crystal & symmetry & theory & Rashba character of the spin texture around the conduction band minimum in HSE06 [%] & HSE06 single-axis weight of the spin polarisation at the bottom of the conduction band [%] & overall proportion of CBM spin polarization along one axis from HSE06 [%] & valley splitting energy at the top of the valence band with the HSE06 hybrid functional [meV] & difference between the minimum direct gap and the fundamental gap (HSE06+SOC) [eV] \\
\hline
orthorhombic K₂SrHgSb₂ & Pmc2₁ & HSE06 with spin-orbit coupling & 21 & 91 & 90 & 0.000 & 0.00 \\